* orthorhombic Mo3Mn3B8 in Pmm2: DFT (r2SCAN) modulus of rigidity 197 GPa, elastic modulus 475 GPa
* TiVP in Pnma: DFT (r2SCAN) modulus of rigidity 126 GPa, elastic modulus 311 GPa
* LaRhSb in Pnma: DFT (r2SCAN) modulus of rigidity 38 GPa, elastic modulus 100 GPa
* elpasolite Rb2KGaF6 in Fm-3m: DFT (r2SCAN) modulus of rigidity 19 GPa, elastic modulus 50 GPa
* tetragonal Zr8Ru3Zn in P4/mmm: DFT (r2SCAN) modulus of rigidity 60 GPa, elastic modulus 156 GPa
* orthorhombic HfIrZn in Cmcm: DFT (r2SCAN) modulus of rigidity 79 GPa, elastic modulus 206 GPa
* tetragonal TbCoGa4Ge in P4/mmm: DFT (r2SCAN) modulus of rigidity 44 GPa, elastic modulus 115 GPa
* monoclinic NbVSi4 in P2: DFT (r2SCAN) modulus of rigidity 153 GPa, elastic modulus 358 GPa
* SrCuZn2Ge in I4mm: DFT (r2SCAN) modulus of rigidity 39.3 GPa, elastic modulus 99.1 GPa
* monoclinic Sr2Sn(OH)8 in P2_1/c: r2SCAN+rVV10 modulus of rigidity 35 GPa, elastic modulus 88 GPa
* orthorhombic Fe3GaAl2 in Pmmm: DFT (r2SCAN) modulus of rigidity 83 GPa, elastic modulus 208 GPa
* ZnBeTe2 in I-42d: DFT (r2SCAN) modulus of rigidity 33 GPa, elastic modulus 82 GPa
* tetragonal CuZn2AlSe4 in I-42m: DFT (r2SCAN) modulus of rigidity 31 GPa, elastic modulus 80 GPa
* tetragonal MnGa2 in P4/mmm: DFT (r2SCAN) modulus of rigidity 63 GPa, elastic modulus 151 GPa
* tetragonal ZrTiSb in I4/mmm: DFT (r2SCAN) modulus of rigidity 52 GPa, elastic modulus 135 GPa
* cubic FeCo7 in Im-3m: DFT (r2SCAN) modulus of rigidity 105 GPa, elastic modulus 269 GPa
* AcAlO3 in Pm-3m: DFT (r2SCAN) modulus of rigidity 135 GPa, elastic modulus 331 GPa
* hexagonal Ba3Sb2P in P-62m: DFT (r2SCAN) modulus of rigidity 16 GPa, elastic modulus 42 GPa
* Y2ScN3 in P-3m1: DFT (r2SCAN) modulus of rigidity 134 GPa, elastic modulus 322 GPa
* orthorhombic silicon monoselenide in Pnma: DFT (r2SCAN) modulus of rigidity 18 GPa, elastic modulus 42 GPa
* monoclinic CsSbSe2 in P2_1/c: DFT (r2SCAN) modulus of rigidity 8 GPa, elastic modulus 20 GPa
* NaFe3O5 in Pnnm: r2SCAN+U modulus of rigidity 64 GPa, elastic modulus 164 GPa
* Bi6Zn2Ru8O27 in C2: DFT (r2SCAN) modulus of rigidity 75 GPa, elastic modulus 190 GPa
* kesterite Ag2ZnSnTe4: r2SCAN+rVV10 modulus of rigidity 15 GPa, elastic modulus 41 GPa
* monoclinic CsAg3Se2 in C2/m: DFT (r2SCAN) modulus of rigidity 12 GPa, elastic modulus 32 GPa
* cubic barium fluoride: r2SCAN+rVV10 modulus of rigidity 26 GPa, elastic modulus 68 GPa; vs expt.: shear modulus 25 GPa (cubic, polycrystal, 293 K), Young's modulus 66.03 GPa (surface modulus of uncoated optical substrate)
* monoclinic MnVTe3 in P2_1/m: DFT (r2SCAN) modulus of rigidity 23 GPa, elastic modulus 58 GPa
* NaLi8NSe3 in Pm-3m: DFT (r2SCAN) modulus of rigidity 35 GPa, elastic modulus 82 GPa
* olivine-type LiCaAsO4: DFT (r2SCAN) modulus of rigidity 33 GPa, elastic modulus 86 GPa
* orthorhombic FeCo5Ga6 in Immm: DFT (r2SCAN) modulus of rigidity 89 GPa, elastic modulus 226 GPa
* MgCdZn2Se4 in I-42m: DFT (r2SCAN) modulus of rigidity 22 GPa, elastic modulus 58 GPa
* CaIn2Cl4 in Pbam: DFT (r2SCAN) modulus of rigidity 8 GPa, elastic modulus 19 GPa